Simulation summary

PBE+D3(BJ) run on Si-II, neutral carbon interstitial defect (C_i), relative to the pure elements, supercell of 32 atoms (remark: doubtful: it includes the strain energy of another functional's geometry) finished: E_form = 2.0 eV
PBE run on Rh2Cu (I4/mcm), (101) slab, 5.5 Å slab finished: surface energy σ = 1.6 J/m2
rVV10 run on δ′-NbN (P6_3/mmc), (10-10) slab, 7.7 Å slab (remark: doubtful: it includes the strain energy of another functional's geometry) finished: surface energy σ = 2.4 J/m2
PBE+D3(BJ) run on BiTeCl (P6_3mc), free-standing 2D crystal, 3-layer-thick film finished: energy of cleavage = 0.4 J/m2